DFT results

## an adlayer of atomic I on Si-terminated CoSi2(111), 1.12 nm² cell
optB88-vdW//rev-vdW-DF2 results
remark: not checked against measurements
average formation energy per adsorbed species at 0.9 per square nanometre, relative to I2 in the gas phase: -1.36 eV
average formation energy per adsorbed species at 1.8 per square nanometre, relative to I2 in the gas phase: -1.36 eV
average formation energy per adsorbed species at 2.7 per square nanometre, relative to I2 in the gas phase: -1.35 eV
average formation energy per adsorbed species at 3.6 per square nanometre, relative to I2 in the gas phase: -1.34 eV
average formation energy per adsorbed species at 4.5 per square nanometre, relative to I2 in the gas phase: -1.31 eV
average formation energy per adsorbed species at 5.4 per square nanometre, relative to I2 in the gas phase: -1.24 eV

## atomic aluminum overlayer on the ruthenium (10-11) surface, simulation cell of 0.93 nm² in the surface plane
optB88-vdW//rev-vdW-DF2 results
remark: not checked against measurements
average formation energy per adsorbed species at 1.1 per square nanometre, referred to solid aluminum: -1.52 eV
average formation energy per adsorbed species at 4.3 per square nanometre, referred to solid aluminum: -1.49 eV
average formation energy per adsorbed species at 7.6 per square nanometre, referred to solid aluminum: -1.47 eV
average formation energy per adsorbed species at 9.7 per square nanometre, referred to solid aluminum: -1.35 eV
average formation energy per adsorbed species at 11.9 per square nanometre, referred to solid aluminum: -1.28 eV
average formation energy per adsorbed species at 15.1 per square nanometre, referred to solid aluminum: -1.17 eV

## N(CH3)2 adlayer/C49-TiSi2(021) (Si-terminated, a < c < b), simulation cell of 1.36 nm² in the surface plane
RPBE//rev-vdW-DF2 results
remark: not checked against measurements; the surface itself rearranges; may be far too high, as forms that rebuild the surface were set aside
adlayer formation energy per adsorbate at 6.6 nm⁻², from CH4(g), NH3(g) and H2(g): 3.40 eV
adlayer formation energy per adsorbate at 7.4 nm⁻², from CH4(g), NH3(g) and H2(g): 3.81 eV

## SiCl on Mo(321), simulation cell of 1.11 nm² in the surface plane
r2SCAN+rVV10//rev-vdW-DF2 results
adlayer formation energy per adsorbate at 7.2 nm⁻², from SiH4(g), HCl(g) and H2(g): -2.69 eV
adlayer formation energy per adsorbate at 9.0 nm⁻², from SiH4(g), HCl(g) and H2(g): -2.41 eV
adlayer formation energy per adsorbate at 9.9 nm⁻², from SiH4(g), HCl(g) and H2(g): -2.25 eV